{"formula": "MgAlIn2", "sg": "I-4m2, #119", "case": "+1.5% isotropic strain within the (001) plane", "xc": "LAK", "mean atomic volume [Å^3/atom]": 23.0}
{"formula": "Sr2CaCu", "sg": "P4mm, #99", "case": "same cell size and shape as Sr2CaAu", "xc": "DFT-PBEsol", "remark": "doubtful", "electronic DOS in a window of about ±0.2 eV centered on the Fermi energy [states/eV per atom]": 0.976, "average v_F [10⁵ m/s]": 2.955}
{"formula": "InAl3As3Bi", "sg": "P3m1, #156", "xc": "BEEF-vdW", "second-order elastic constant C44 [GPa]": 23.01, "ν_VRH": 0.271, "longitudinal acoustic velocity (polycrystalline average) [km s⁻¹]": 4.302, "polycrystalline transverse sound velocity [km s⁻¹]": 2.412, "θ_D from elastic constants [K]": 264.4}
{"formula": "Cs2CdZrO4", "sg": "I-4", "xc": "DFT-PBEsol", "mean atomic volume [Å^3/atom]": 21.3}
{"formula": "6H-zinc(II) sulfide", "xc": "DFT-HSE06", "remark": "doubtful: it includes the strain energy of another functional's geometry", "enthalpy of formation [eV/atom]": -0.97, "experiment": "ZnS (phase not stated): formation enthalpy = -206 kJ/mol (298 K)"}
{"formula": "Cs2MnCl4Br2", "sg": "I4/mmm", "xc": "PET-OMat-S (machine-learned potential)", "enthalpy of formation [eV/atom]": -1.56}
{"formula": "Ga4Al3N7", "sg": "R3m, #160", "xc": "DFT-HSE06", "mean atomic volume [Å^3/atom]": 8.8}
{"formula": "WRuNi2", "sg": "I-4m2, #119", "xc": "RPA@r2SCAN", "enthalpy of formation [eV/atom]": -0.01}
{"formula": "B2NP", "sg": "I-42d, #122", "case": "+2% uniaxial strain parallel to [100]", "xc": "PET-OMAD-S (machine-learned potential)", "mean atomic volume [Å^3/atom]": 8.6}
{"formula": "AgPdSn2", "sg": "P4/mmm, #123", "xc": "DFT (LDA)", "remark": "doubtful: it relaxed to a cell whose proportions differ from the given one's by over 8%", "electronic DOS in a window of about ±0.2 eV centered on the Fermi energy [states/eV per atom]": 0.366, "average v_F [10⁵ m/s]": 9.241}
{"formula": "Rh2CdPb3", "sg": "Fmmm, #69", "xc": "DFT-r2SCAN", "electronic DOS in a window of about ±0.2 eV centered on the Fermi energy [states/eV per atom]": 0.720}
{"formula": "NaBaLaWO6", "sg": "F-43m, #216", "xc": "DFT-HSE06", "computed energy band gap [eV]": 3.93}
{"formula": "Ta2WMo", "sg": "P4mm, #99", "xc": "HSEsol", "computed energy band gap [eV]": 0.00}
{"formula": "ScGaN2", "sg": "P4mm", "case": "on the lattice of ScAlN2", "xc": "DFT-HSE06", "nearest-neighbor distance averaged over all atoms [angstrom]": 2.071, "mean bond length between the Ga site and its 6 nearest neighbours [angstrom]": 2.132}
{"formula": "CaIrGe3", "sg": "I4mm, #107", "xc": "DFT (LDA)", "mean atomic volume [Å^3/atom]": 19.0}
{"formula": "dibarium germanate", "sg": "Ama2, #40", "case": "same cell size and shape as Sr2GeO4", "xc": "DFT-r2SCAN", "lowest optical-branch frequency at the BZ center (negative for an imaginary mode) [1/cm]": 47.02, "mean high-frequency relative permittivity": 3.556, "n_avg (long-wavelength limit, mean over directions)": 1.886, "experiment": "unstrained Ba2GeO4 (orthorhombic, Pnma): refractive index = 1.83 (at 589 nm, least principal value)"}